MACE-MPA-0 (machine-learned potential) gives Sr3CaY2O6 [Cm] a GH of 54.79 GPa, a Young's modulus E in the Hill approximation of 131.7 GPa, a frequency of the highest optical mode at Γ in the computed cell of 324.0 1/cm, a formation energy referenced to the P-3m1 phases of Ca2YO3 and Sr2YO3 of 4.986 meV per atom, a νH of 0.202 and a vL (polycrystal) of 5.460 km/s. r²SCAN+rVV10 predicts that a neutral Rb vacancy in Rb2CdCl2Br2 [I4/mmm] (35-atom cell, from the pure elements) has a defect formation energy of 5.62 eV. vdW-DF-cx predicts that the (110) facet of tetragonal Hf2Zr2TiN5 [I4mm, no. 107] (9.0 Å slab) has a near-Fermi-level density of states (DOS, window half-width ≈ 0.2 eV) of 0.411 states/eV per atom. PBEsol gives a neutral C-site vacancy (next to 3 Hf and 3 Ti) in rhombohedral HfTi4Al2C3 [R-3m, no. 166] (40-atom supercell, elemental reference states) a defect formation energy of 2.54 eV. HSE06 gives a slab cut parallel to the (001) plane of Ba4InO (thickness t ≈ 9 Å (ordered-cell indices)) (remark: doubtful: this k-mesh is coarse for a metal) an electron work function of 2.06 eV. HSE06 gives the (11-20) facet of trigonal HfTaSi2C4 [P3m1, no. 156] (8.1 Å slab) (remark: doubtful: it includes the strain energy of another functional's geometry) a surface energy per unit area of 1.65 J/m^2. r²SCAN+rVV10 predicts that S-site P in orthorhombic W2STe3 [Pmn21, no. 31] (1-in-4 replacement) has a substitutional energy of 1.47 eV. PBEsol predicts that monoclinic Mg2Y2Pd8Sn3Pb [Cm, no. 8] has an E_form of -0.73 eV per atom. r2SCAN predicts that O-site F (next to 3 Ge) in orthorhombic GeSiO4 [Pmmm, no. 47] (1-in-32 replacement) has a lattice parameter a of 2.788 Å, a b-axis lattice constant of 6.096 Å, a lattice constant c of 6.161 Å, an average bond length at the dopant site (3 nearest neighbors) of 1.985 Å and a change in cell volume per atom of 2.044 %. PBEsol predicts that Mn-site Ag in monoclinic Na2MnTiS4 [P2/m, no. 10] (1-in-4 replacement) has a near-Fermi-level density of states (DOS, window half-width ≈ 0.4 eV) of 0.390 states/eV per atom, a spin polarization near the Fermi level of 9.89 %, a total spin moment per cell of 4.526 μB and a largest single-site spin moment (m_max) of 3.849 μB. WC gives the (11-20) facet of trigonal Na2Nb2Se3S [P3m1, no. 156] (5.2 Å slab) a valence band maximum below the vacuum level of 4.27 eV. HSE06 gives Sn-site In (site 1 of 4) in trigonal Au3CuSn4 [P-3m1, no. 164] (1-in-24 replacement) a near-Fermi-level density of states (DOS, window half-width ≈ 0.4 eV) of 0.303 states/eV per atom. PBEsol predicts that a slab cut parallel to the (001) plane of RhPtPd4 (film thickness ~13 Å, plane indexed on the ordered lattice, Ag replacing the outermost Pd atoms) has a mean nearest-neighbour (NN) spacing of 2.668 Å, a vertical height h between the lowest and highest atoms of 12.23 Å and a distance from a substituted site to the nearest host atom in the film of 2.708 Å. r2SCAN gives the (100) facet of monoclinic SrCu3Ge2 [C2/m, no. 12] (21.3 Å slab) a mean nearest-neighbour (NN) spacing of 2.553 Å, a film thickness measured between the outermost atomic centers of 19.76 Å and a smallest interatomic separation of 2.378 Å. optB88-vdW predicts that a freestanding sheet of monoclinic palladium selenite [C2/m, no. 12] (layer number N = 1) has an electron affinity (EA) of 4.71 eV. LDA predicts that orthorhombic palladium tetrafluoride [Fdd2, no. 43] has a calculated Eg of 0.79 eV.